Task: estimate the ωB97M-V/SMD//B3LYP-D4 with no outer waters result for aqueous [PbF(H2O)3]⁺ (distorted seesaw, singlet).
Answer: Wiberg bond order from Pb to F 0.46, lowest Wiberg bond order from Pb to water 0.20 and highest Wiberg bond order from Pb to water 0.25